HSE06 on r2SCAN geometries run on amorphous InGaZnO4 of low density (5.24 g/cm³), O atom (bonded to 2 Ga and 1 Zn; 2.85 Å from the defect) at an O vacancy holding one H (charge -1; as H on metal; the missing O was bonded to 2 In and 2 Zn; nearest metals In at 1.5 Å, In at 2.1 Å, Zn at 2.5 Å, Zn at 2.6 Å and Ga at 3.9 Å) (remark: such values missed their lab check; a learned potential made the glass; metals trap two of the electrons, and in HSE06 such forms are almost never as stable as charge +1) finished: C_Q(¹⁷O) = 5.23 MHz